DFT results

r2SCAN+U gives BaFe$_{4}$O$_{8}$Sr in Cmc2$_{1}$, No. 36 a valence-band separation E$_{v1}$ − E$_{v2}$ within the VBM spin channel of 0.00 eV.
r2SCAN+rVV10 shifted to the HSE06 gap gives Na3Tl2I5 in R-3m a static refractive index n(0) of 2.08, a high-frequency dielectric constant of 4.34, a 589 nm refractive index of 2.18, an optical birefringence (λ → ∞) of 0.066, a birefringence Δn at 589 nm of 0.082 and a ν$_{d}$ of 15.
DFT-r2SCAN predicts that Al$_{4}$Ce$_{3}$Si$_{6}$ in P-3m1, No. 164 has a plasma frequency of 3.17 eV, a square root of the mean-square Fermi velocity of 4.49 ×10⁵ m/s, a resistivity–mean free path product (ρλ) of 24.8 ×10⁻¹⁶ Ω m², a plasma frequency along the direction where it is lowest of 1.07 eV, a largest intraband plasma frequency of 3.80 eV and a resistivity × MFP along the best axis of 17.7 ×10⁻¹⁶ Ω m².
DFT-r2SCAN gives AlMnNiPt in I-4m2, No. 119 an average partial charge on manganese by Bader partitioning of 0.78 e, an average partial charge on nickel by Bader partitioning of -0.46 e, an average partial charge on platinum by Bader partitioning of -2.24 e and an average partial charge on aluminum by Bader partitioning of 1.93 e.